DFT results

crystal & symmetry & system & method & remark & result \\
\hline
m-HfO$_{2}$ & - & ($\mathrm{Lu_{Hf}}$ + $\mathrm{Ti_{Hf}}$) complex, charge 0, spin 1/2, about C1 symmetry, nucleus: Ti with 7 O at 1.82 to 2.24 Å, part of the defect, 2.08 Å from the atom with the most spin & HSE06 & - & net spin within the atom's Voronoi cell -0.034 electrons; spin-up minus spin-down s occupation in the atom's PAW sphere -0.002 electrons; spin-up minus spin-down p occupation in the atom's PAW sphere -0.003 electrons; d-orbital spin population in the atom's PAW sphere -0.033 electrons \\
zinc-blende GaP & F-43m & Mg on Ga's site next to a vacancy of P, charge +1, spin 1/2, about C3v symmetry, nucleus: Ga with 3 P at 2.32 Å, with the most spin, mean of 3 alike & DD-PBE0 on HSE06 geometries & this charge is never the stable one & net spin within the atom's Voronoi cell 0.173 electrons \\
rutile O$_{2}$Ti & P4$_{2}$/mnm, no. 136 & point defect $\mathrm{Rh_{Ti}}$, charge +2, spin 3/2, about C2 symmetry, nucleus: Ti with 6 O at 1.80 to 2.19 Å, 3.07 Å from the atom with the most spin, mean of 2 alike & PBEsol on HSE06 geometries & the ground state is unsure & net spin within the atom's Voronoi cell 0.002 electrons \\
diamond cubic Si & Fd-3m & S on Si's site next to interstitial F, charge 0, spin 1/2, about Cs symmetry, nucleus: F with 1 Si at 1.62 Å, part of the defect, 3.24 Å from the atom with the most spin & HSE06 & probably depends on the cell's size; sensitive to the k-mesh & net spin within the atom's Voronoi cell 0.017 electrons \\